Calculated properties

- ilmenite-type TiZnO3 [R-3, rhombohedral], biaxially strained by +3% in the (0001) plane: r²SCAN (remark: doubtful) electron effective mass m* 3.07 m0
- As2SSe2 [C2/m, monoclinic], under an applied pressure of 2 GPa: MN12-SX electron effective mass m* 0.18 m0
- TaRb2SBr5 [I4mm, tetragonal]: TPSS (remark: doubtful) electron effective mass m* 1.37 m0
- C4H8N2S2 [C2/c], at 2 GPa: r²SCAN+D3(BJ) electron effective mass m* 1.20 m0
- K4CuAgSbBi [Cm], +1.5% uniaxial strain along [001], other dimensions held: EV93 electron effective mass m* 0.32 m0
- orthorhombic BeSiN2 [Pna2_1, orthorhombic], biaxially strained by +1.5% in the (001) plane: HSE electron effective mass m* 0.46 m0
- C10H12P2O4 [P-1, triclinic], under an applied pressure of 0.5 GPa: SOGGA11 electron effective mass m* 2.20 m0
- NO2 [P-1], at 6 GPa: HSE06+D3 electron effective mass m* 1.90 m0